Calculated properties

[ωB97M-V/SMD//B3LYP-D4] intermediate 3 for Si-Ge bond breaking by aqueous F⁻ in the SiGe model cluster SiH2(GeH3)-GeH3, 6 further explicit waters, etchant at 1 mol/L, associative path; at this point: with the bond broken and a new group on the center: IAO-derived charge of the silicon center = 0.94 e, net atomic charge of the leaving Ge from IAO population analysis = -0.39 e
[ωB97M-V/SMD//B3LYP-D4] third transition state in the aqueous cleavage of the Si-Ge bond of Si(GeH3)2(OH)-GeH3 (a cluster model of SiGe) by F⁻ with NH4⁺, 3 further explicit waters, etchant at 1 mol/L, its parts already together, associative path; at this point: H transfer: IAO-derived charge of the silicon center = 1.17 e, net atomic charge of the leaving Ge from IAO population analysis = -0.14 e